Computed values

## (001)-oriented Er2 Mg1 surface in I4/mmm, tetragonal, thickness t = 6.6 Å
WC results
remark: doubtful: it includes the strain energy of another functional's geometry
specific surface energy: 0.8 J/m²

## (100)-oriented Fe2 Lu1 Si2 surface in I4/mmm, tetragonal, thickness t = 3.9 Å
DFT-HSE06 results
remark: doubtful
work function: 4.4 eV

## Ga1 Mn6 V5 in C2/m, monoclinic, Cr(V) defect (site 2 of 3), 1-in-10 replacement
DFT-PBEsol results
remark: doubtful: it relaxed to a cell whose proportions differ from the given one's by over 8%
energy of substitution: 0.6 eV

## P1 Sb1 in R3m, rhombohedral, neutral v(P) defect, antimony-rich, 32 atoms/cell
r²SCAN+D3(BJ) results
remark: doubtful
defect formation enthalpy ΔHf: 1.6 eV

## Rh4 Sc1 Te4 Y3 in P-43m, cubic
DFT-PBEsol results
mixing energy relative to ScRhTe and YRhTe in the F-43m structure: 6.184 meV/atom
Voigt–Reuss–Hill shear modulus: 51.16 GPa
Young's modulus (Voigt–Reuss–Hill average): 133.4 GPa
maximum phonon frequency at Γ (simulation cell): 223.8 cm-1
Poisson's ratio (Voigt–Reuss–Hill average): 0.304
longitudinal wave speed cL in a polycrystal: 4.807 km/s

## Sb3 Se4 in R-3m, rhombohedral, neutral v(Se) defect (3-fold site), selenium-rich, 49 atoms/cell
rev-vdW-DF2 results
remark: doubtful: it includes the strain energy of another functional's geometry
defect formation enthalpy ΔHf: 1.1 eV

## Mg1 Ni1 Tb1 in Cmcm, orthorhombic
DFT-HSE06 results
computed band gap: 0.0 eV

## Nb1 O8 Sc2 Ta1 in C2, monoclinic, neutral v(Sc) defect (site 1 of 2), 24-atom host supercell, chemical potentials taken from the elemental phases
DFT-r2SCAN results
defect formation enthalpy ΔHf: 14.9 eV

## Ti2CSi in P63/mmc, Ga substituting for Si, 1 in 8
DFT-HSE06 results
N(E) within ~0.4 eV of EF: 0.295 states/eV per atom

## Lu2SiO5 in P21/c, Nb substituting for Lu (site 2 of 2), 1 in 8
DFT-PBEsol results
remark: doubtful: two programs disagree under PBEsol
max. atomic spin moment ms: 1.071 Bohr magnetons

## Ba2 Cr1 Nb1 O6 in Fm-3m, cubic
mBEEF results
remark: not the ground state
max. atomic spin moment ms: 2.840 Bohr magnetons

## tetragonal SiS2 in I-42d, tetragonal, Pd(Si) defect, 1-in-8 replacement
r²SCAN+SOC results
computed largest energy gap near the Fermi level: 2.076 eV
computed electronic gap between occupied and empty levels: 0.423 eV

## Mg2 O2 S3 Zn3 in P1, triclinic
DFT-PBEsol results
S-wave velocity of the polycrystalline material: 2.865 km/s
Debye temperature derived from elastic moduli: 377.6 K

## Co1 Fe1 Mo5 in Amm2, orthorhombic
DFT-PBEsol results
N(E) within ~0.4 eV of EF: 1.102 states/eV per atom
spin polarization around the Fermi energy: -1.85 %
max. atomic spin moment ms: 2.141 Bohr magnetons

## Ag1 Sc1 Se4 Sn2 in P2/m, monoclinic
DFT-HSE06 results
computed largest energy gap near the Fermi level: 0.688 eV
computed electronic gap between occupied and empty levels: 0.688 eV

## Ca2 O7 Ru2 in I41/amd, tetragonal, Ta(Ru) defect, 1-in-8 replacement
r²SCAN+SOC results
remark: doubtful: it includes the strain energy of another functional's geometry
energy of substitution: -7.2 eV

## IrAsTe, (010) film, about 12 Å thick, with Se for the outermost Te
HISS results
computed band gap: 1.7 eV

## CaZnTeO5 in C2/c
DFT-HSE06 results
closest atom–atom distance: 1.875 Å

## Sc5 Si6 in P2/m, monoclinic, Hf(Sc) defect (site 2 of 3), 1-in-20 replacement
DFT-HSE06 results
N(E) within ~0.4 eV of EF: 0.325 states/eV per atom

## Rb3LuF6 in C2/m, (010) surface, 9.9 Å film
DFT-r2SCAN results
CBM depth below vacuum: 1.5 eV

## Mn3 Sb2 in R-3m, rhombohedral
DFT-PBEsol results
N(E) within ~0.2 eV of EF: 0.589 states/eV per atom
spin polarization around the Fermi energy: -25.01 %
Voigt–Reuss–Hill shear modulus: 67.55 GPa
Young's modulus (Voigt–Reuss–Hill average): 172.4 GPa
stiffness matrix element C11: 263.4 GPa
stiffness matrix element C12: 103.8 GPa

## Ge3 S1 Sn1 Te3 in Pm, monoclinic
SevenNet-l3i5 (machine-learned potential) results
average volume per atom: 29 A^3/atom

## Pd1 Si2 Ti2 in P4/mbm, tetragonal
DFT-PBEsol results
remark: without LO-TO splitting
highest phonon wavenumber at q = 0 (without LO–TO splitting): 476 cm-1

## Hf1 Mo1 Se8 Sn2 in C2/m, monoclinic, isolated sheet, number of layers: 2
r²SCAN+rVV10 results
remark: not the ground state
cleaving energy: 0.3 J/m²

## Nb1 Ni1 Te5 in Cmcm, orthorhombic, isolated sheet, 1-layer slab
rVV10 results
cleaving energy: 0.5 J/m²

## A15 V3Co, Ir(V) defect, 1-in-24 replacement
DFT-r2SCAN results
N(E) within ~0.4 eV of EF: 1.010 states/eV per atom

## MgScGa in F-43m, (110) surface, 6.8 Å film
DFT-HSE06 results
computed band gap: 0.2 eV

## (110)-oriented Pd1 Ta5 W4 surface in P4/mmm, tetragonal, thickness t = 9.1 Å
DFT-r2SCAN results
N(E) within ~0.2 eV of EF: 0.704 states/eV per atom

## CuAl2Se3I in Cm
r²SCAN+D3(BJ)-ATM results
electron band mass: 0.21 m_0

## C2 Ta1 V1 in P3, trigonal, Nb(Ta) defect (site 3 of 3), 1-in-9 replacement
r²SCAN+SOC results
energy of substitution: 0.1 eV

## H4 Ni1 Rb2 in I4/mmm, tetragonal
DFT (LDA) results
electron band mass: 0.70 m_0

## (010)-oriented Cd1 Hg4 S1 Se4 surface in Imm2, orthorhombic, thickness t = 8.6 Å
DFT-r2SCAN results
mean distance to the closest neighbouring atom: 2.571 Å
slab thickness between the outermost nuclei: 7.153 Å
closest atom–atom distance: 2.484 Å